DFT results

ordered ZnGa₁.₅Al₀.₅In (space group #12) by vdW-DF2 (remark: doubtful: it includes the strain energy of another functional's geometry) -> Zn₂Ga₃Al₃–Zn₂Ga₃In₃ mixing energy (Immm endmembers as reference) 41.07 meV atom⁻¹